Computed values

| Formula | Case | Functional | Remark | E_TS − E(separated reactants) [eV] | Activation energy E_a referenced to the adsorbed state [eV] | Reaction energy from the separated reactants to the adsorbed products [eV] | Overall reaction energy, separated reactants to separated products [eV] |
|---|---|---|---|---|---|---|---|
| amorphous SiO2 surface with an OH density of 4.1 nm⁻² | reaction O-H* + AlMe2(OiPr) → O-AlMe2* + iPrOH (AlMe2(OiPr) = isopropoxodimethylaluminium) at a full inhibitor layer of bis(dimethylamino)dimethylsilane (bound by SiMe2(NMe2)2 + H* → SiC4H12N* + C2H7N; 2.1 per nm²), less one molecule per cell,, simulation cell cross-section 1.45 nm² | optB88-vdW//r2SCAN+rVV10 | not checked against measurements; one patch of a glass that a learned potential made; the reference layer relaxed to a lower form; the slab has a lower form | -1.00 | 0.69 | -1.86 | -0.36 |